{"formula": "InAl5AsSb5", "sg": "P3m1", "case": "Pb_Al (site 1 of 5), site fraction 1/20", "xc": "DD-r²SCANH", "calculated HOMO-LUMO gap [eV]": 0.000}
{"formula": "BaAg2SnS2Se2", "sg": "C2", "xc": "DFT (PBEsol)", "average volume per atom [Å³/atom]": 26}
{"formula": "Ba3LaO4 (010)", "sg": "C2/m", "case": "7.5 Å thick film", "xc": "r²SCAN+D3(BJ)-ATM", "density of states N(E) averaged over approximately EF ± 0.2 eV [states/eV per atom]": 0.370}
{"formula": "V2Mo2Al3", "sg": "R-3m", "case": "(0001) surface, 6.1 Å film", "xc": "r2SCAN meta-GGA", "avg. NN distance rNN [Å]": 2.521, "height difference between the highest and lowest nuclei in the film [Å]": 5.091, "minimum interatomic distance [Å]": 2.503}
{"formula": "LaPd4Ge2", "sg": "P42/mnm", "xc": "r²SCAN+SOC", "density of states N(E) averaged over approximately EF ± 0.4 eV [states/eV per atom]": 0.522}
{"formula": "D022 VAl3", "case": "Re_Al (site 2 of 2), site fraction 1/27", "xc": "WC", "density of states N(E) averaged over approximately EF ± 0.4 eV [states/eV per atom]": 0.480}
{"formula": "ScPtGaAl (110)", "sg": "Cmc21", "case": "11.5 Å thick film", "xc": "r²SCAN+SOC", "density of states N(E) averaged over approximately EF ± 0.2 eV [states/eV per atom]": 0.492}
{"formula": "CsCl-type BeTi", "case": "Cu_Ti, site fraction 1/32", "xc": "r2SCAN meta-GGA", "energy of substitution [eV]": 1.0}
{"formula": "MgRhPdZn", "sg": "F-43m", "case": "Cd_Mg, site fraction 1/8", "xc": "r²SCAN+SOC", "density of states N(E) averaged over approximately EF ± 0.4 eV [states/eV per atom]": 0.287}
{"formula": "FeCo3", "sg": "R-3m", "case": "(11-20) surface, 7.4 Å film", "xc": "r2SCAN meta-GGA", "density of states N(E) averaged over approximately EF ± 0.2 eV [states/eV per atom]": 0.769, "spin polarization near EF [%]": -67.02, "maximum site-projected spin moment [Bohr magnetons]": 3.276}
{"formula": "Au3Sb2 (010)", "sg": "Pbam", "case": "12.6 Å thick film", "xc": "HISS+SOC", "work function [eV]": 4.7}
{"formula": "Co5Pt6Cu", "case": "(010) film, about 11 Å thick ({110} on the underlying tetragonal axes)", "xc": "HSE06 hybrid DFT", "calculated VBM–CBM gap [eV]": 0.0}
{"formula": "Hf8Co4Cu3Rh", "sg": "I4/mmm", "xc": "DFT (PBEsol)", "heat of formation [eV atom⁻¹]": -0.3}
{"formula": "ZrRhCuSi2", "sg": "I-4m2", "case": "neutral v_Cu, 25-atom cell, chemical potentials of the pure elements", "xc": "optB86b-vdW", "remark": "doubtful: it includes the strain energy of another functional's geometry", "formation enthalpy [eV]": 0.7}
{"formula": "Ca2Zn7Al", "sg": "P-4m2", "case": "neutral v_Ca, 30-atom cell, chemical potentials of the pure elements", "xc": "r2SCAN meta-GGA", "formation enthalpy [eV]": 3.2}
{"formula": "Sc2CrH6 (111)", "sg": "Fm-3m", "case": "3.7 Å thick film", "xc": "DFT-LDA", "ionization potential (IP) [eV]": 3.5}